Calculated properties

* V₅Ba₅O₁₄ [P3̄m1, no. 164], substitutional Ti on the vanadium site (site 2 of 3), 1 in 5: r²SCAN total magnetization of the cell 6 μ_B, largest atomic spin magnetic moment 1.740 μ_B
* Ga₂GeO₅ [Pnnm, no. 58], substitutional Nb on the Ge site, 1 in 4: r²SCAN total magnetization of the cell 0.944 μ_B
* Cu₂BaO₂ [I4₁/amd, no. 141], substitutional As on the O site, 1 in 12: r²SCAN total magnetization of the cell 1 μ_B, largest atomic spin magnetic moment 0.185 μ_B
* Pb₂Cs₂STe₂ [C2/m, no. 12], neutral Pb antisite on the S site, 28-atom cell: LDA total magnetization of the cell 2 μ_B, largest atomic spin magnetic moment 1.265 μ_B
* Rb2CaNiF6 [Fm-3m], neutral Ca-on-Rb antisite, 30-atom cell: PBEsol total magnetization of the cell 5 μ_B, largest atomic spin magnetic moment 1.581 μ_B
* Zn₃Cd₂MgTe₆ [Pmm2, no. 25], neutral Zn-site vacancy (site 2 of 3), 24-atom cell: r2SCAN+D3(BJ)-ATM (remark: doubtful) total magnetization of the cell 0.191 μ_B, largest atomic spin magnetic moment 0.053 μ_B
* Ca2Al2O5 [Ima2], Rh substituting for Al (4-fold site), 1 in 8: AK13 total magnetization of the cell 2 μ_B, largest atomic spin magnetic moment 1.334 μ_B
* Ti₂PbSrO₆ [C2/m, no. 12], neutral Ti antisite on the Sr site, 40-atom cell: r²SCAN total magnetization of the cell 1.99 μ_B, largest atomic spin magnetic moment 0.520 μ_B
* AuNaO₂ [Cmcm, no. 63], substitutional Co on the Au site, 1 in 8: r2SCAN+rVV10 total magnetization of the cell 2 μ_B, largest atomic spin magnetic moment 1.613 μ_B
* c-BN, neutral B-site vacancy, 54-atom cell: r²SCAN total magnetization of the cell 3.001 μ_B, largest atomic spin magnetic moment 0.480 μ_B
* Cr₃KS₅ [C2/m, no. 12], neutral S-site vacancy (site 4 of 5), 36-atom cell: TASK (remark: not the ground state) total magnetization of the cell 38 μ_B, largest atomic spin magnetic moment 3.719 μ_B
* MoSrO₄ [P2₁/c, no. 14], substitutional Ta on the Mo site, 1 in 4: MS-B86bl total magnetization of the cell 1 μ_B, largest atomic spin magnetic moment 0.644 μ_B
* Al₇InAs₈ [Pmm2, no. 25], neutral As-site vacancy (site 5 of 6), 32-atom cell: r²SCAN (remark: doubtful) total magnetization of the cell 1 μ_B
* MgCd5Te6 [P-4m2], neutral Cd vacancy (site 2 of 3), 24-atom cell: r²SCAN (remark: doubtful) total magnetization of the cell 0.295 μ_B, largest atomic spin magnetic moment 0.085 μ_B
* InTlCu₂S₄ [I4̄, no. 82], substitutional Sn on the Tl site, 1 in 4: HSE06 (remark: doubtful: a missing or small moment may come from starting with too little spin, or none) total magnetization of the cell 0.010 μ_B, largest atomic spin magnetic moment 0.005 μ_B
* NbSc₂LiO₆ [R3, no. 146], substitutional Co on the Li site, 1 in 4: r2SCAN+rVV10 total magnetization of the cell 2 μ_B, largest atomic spin magnetic moment 1.994 μ_B